Calculated properties

Compound  Space group  Theory  Result
Rh₂ScSi₃  I4/mmm, no. 139  r²SCAN  nearest neighbours (Rh–Si) 2.31 Å; nearest neighbours (Sc–Rh) 3.05 Å
Rb₂PoBr₂Cl₄  I4/m, no. 87  r²SCAN+rVV10  nearest neighbours (Po–Cl) 2.61 Å; nearest neighbours (Po–Br) 2.76 Å; nearest neighbours (Rb–Cl) 3.41 Å